Computed values

Task: estimate the r²SCAN result for an In atom (bonded to 5 O; to 4 O without the defect; 3.71 Å from the defect) at an O vacancy with one H 2.6 Å away (charge -1; as H on metal; the missing O was bonded to 2 In and 1 Ga; the metals nearest to the vacant site are In at 1.4 Å, In at 1.9 Å, Ga at 2.2 Å, In at 3.4 Å and In at 3.4 Å) in amorphous In-Ga oxide (In:Ga = 2:1) (remark: not checked against measurements; a learned potential made the glass; metals trap two of the electrons, and in HSE06 such forms are almost never as stable as charge +1; without the cell's charged background, about 0.2 eV higher per unit of positive charge; with the core hole its sign may differ).
Answer: initial-state In 1s core-level binding energy shift relative to the In average in the defect-free film -0.32 eV and initial-state contribution to the In 1s binding energy shift, referenced to the same atom with no defect present -0.46 eV